Computed values

When TeSO (#189) is calculated with r2SCAN+rVV10, the formation energy per atom is -0.30 eV atom⁻¹.

When Pt2IrO6 (#14) is calculated with r²SCAN, the formation energy per atom is -0.72 eV atom⁻¹.

We ran r2SCAN+U on Cu2NiTeO5 (P-1) and found that its V/N is 12.2 Å3/atom.

We ran r²SCAN on ZrW (R-3m) and found that its V/N is 19.5 Å3/atom.